compound; symmetry; method; result
Y2ZnAl2; C2/m; r2SCAN; "spontaneous magnetization 0.059 T; DOS spin polarization at EF 31 %"
Co3FeSe4; Cm; r2SCAN; "spontaneous magnetization 0.069 T; DOS spin polarization at EF 95 %"
K2Be2F7; C2/m; r2SCAN; "spontaneous magnetization 0.078 T; DOS spin polarization at EF -100 %"
K3Na3Nb8O15(PO4)5; R32; r2SCAN; spontaneous magnetization 0.016 T
AmS2; P2_1/c; r2SCAN; "spontaneous magnetization 1.09 T; DOS spin polarization at EF 98 %"
Ca5Zn2; C2/c; r2SCAN; "spontaneous magnetization 0.005 T; DOS spin polarization at EF -5 %"
FeNi14P; P4/mmm; r2SCAN; "spontaneous magnetization 0.82 T; DOS spin polarization at EF -69 %"
C15 Laves phase CeIr2; -; r2SCAN; "spontaneous magnetization 0.085 T; DOS spin polarization at EF 4 %"